First-principles data

Crystal & Symmetry & System & Functional & Remark & Ionization energy [eV] \\
\hline
LaFAt$_{2}$ & No. 160 & two-dimensional crystal, 3 layers & DFT (LDA) & doubtful: the result may have an error that comes from the set-up or the analysis & 5.89 \\
AlB$_{2}$N$_{3}$ & - & oxygen substituting for nitrogen in a sheet, 8.33% O & r2SCAN+D3(BJ)-ATM & - & 2.24 \\